CeSbN in P4/nmm; DFT (r2SCAN); permittivity at 633 nm (ε1) 2.4; permittivity at 633 nm (ε2) 19